Calculated properties

compound & case & method & result \\
\hline
transition state in the aqueous cleavage of the Zr-O bond of ZrF3-OSi(OH)3 (a cluster model of a silicate of Zr) by OH⁻ & 3 further explicit waters, etchant at 1 mol/L, hydrolysis; at this point: Zr-O breaks & B3LYP-D4/C-PCM & Zr-O distance (bond to the leaving group) 3.260 Å; magnitude of the imaginary frequency 86 cm-1 \\
transition state in the aqueous cleavage of the Zr-O bond of ZrF3-OSi(OH)3 (a cluster model of a silicate of Zr) by acid hydrolysis with H3O⁺ & 3 further explicit waters, etchant at 1 mol/L, hydrolysis; at this point: Zr-O breaks & B3LYP-D4/C-PCM & Zr-O distance (bond to the leaving group) 2.692 Å; magnitude of the imaginary frequency 64 cm-1 \\
intermediate 2 of the aqueous Zr(OH)$_3$-OZr(OH)$_3$ + HF reaction (Zr-O bond breaking, cluster model of ZrO$_2$) & no further explicit waters, etchant at 1 mol/L, a path on which the metal first binds the new group; at this point: with the bond whole and a new group other than water on the metal & B3LYP-D4/C-PCM & Zr-O distance (bond to the leaving group) 2.266 Å; Zr-F distance (new bond) 2.005 Å; angle between the new bond and the bond to the leaving group 178 degrees \\
the third transition state in the aqueous cleavage of the Zr-O bond of Zr(OSiH3)2(OH)-OSiH3 (a cluster model of a silicate of Zr) by HF & 3 further explicit waters, etchant at 1 mol/L, a path on which the metal first binds the new group; at this point: Zr-O breaks & B3LYP-D4/C-PCM & Zr-O distance (bond to the leaving group) 3.518 Å; magnitude of the imaginary frequency 35 cm-1 \\
second TS in the Zr-O bond-breaking reaction of the ZrO$_2$ model cluster Zr(OH)$_3$-OZr(OH)$_3$ with HF$_2$⁻(aq) & 3 further explicit waters, etchant at 1 mol/L, a path on which the metal first binds the new group; at this point: Zr-F forms & B3LYP-D4/C-PCM & Zr-O distance (bond to the leaving group) 2.210 Å; magnitude of the imaginary frequency 62 cm-1; angle between the forming bond and the bond to the leaving group 60 degrees \\
the intermediate in the aqueous cleavage of the Zr-O bond of Zr(OH)3-OZr(OH)3 (a cluster model of ZrO2) by F⁻ & 6 further explicit waters, etchant at 1 mol/L, a path on which the metal first binds the new group; at this point: with the bond whole and a new group other than water on the metal & B3LYP-D4/C-PCM & Zr-O distance (bond to the leaving group) 2.153 Å; Zr-F distance (new bond) 2.022 Å; angle between the new bond and the bond to the leaving group 169 degrees \\
the fourth transition state in the aqueous cleavage of the Zr-O bond of Zr(OH)F2-OZr(OH)3 (a cluster model of ZrO2) by H3PO4 & 3 further explicit waters, etchant at 1 mol/L, a path on which the metal first binds the new group; at this point: Zr-O breaks & B3LYP-D4/C-PCM & Zr-O distance (bond to the leaving group) 2.963 Å; magnitude of the imaginary frequency 95 cm-1 \\